SnMnAgO4 (Pmc2_1) by PBE+U -> maximum site-projected spin moment 3.920 μ_B
Cr3BSb (Cmcm) by PBE -> maximum site-projected spin moment 1.680 μ_B
Fe3CrNa4O8 (P-1) by PBE+U -> maximum site-projected spin moment 4.280 μ_B
VZrHf2O8 (Cmmm) by HSEsol -> maximum site-projected spin moment 0.984 μ_B
NiFeSr2O5 (Fmm2) by r2SCAN -> maximum site-projected spin moment 3.930 μ_B
V4Hf9Si (P6_3/mmc) by PBE -> maximum site-projected spin moment 0.000 μ_B
AsVO4 (Cmcm) by WC -> maximum site-projected spin moment 1.451 μ_B
Ga5Co10Mn4Cr (R-3m) by PBE -> maximum site-projected spin moment 2.810 μ_B
MnCdCl4, 2D slab, -1% in-plane uniaxial strain perpendicular to the shortest lattice vector by PBE -> maximum site-projected spin moment 4.458 μ_B, energy relative to the unstrained structure 0.329 meV/atom, uniaxial membrane stress (negative in compression) -0.266 N/m
Ni2VTeO6 (R3) by PBE+U -> maximum site-projected spin moment 1.760 μ_B
NaAgCrO3 (Fddd) by r2SCAN -> maximum site-projected spin moment 2.830 μ_B
siderite (FeCO3) (R-3c) by LDA (remark: not the ground state) -> maximum site-projected spin moment 3.467 μ_B [lab value: ordered moment = 5 μB (calcite type, for Fe, neutron diffraction)]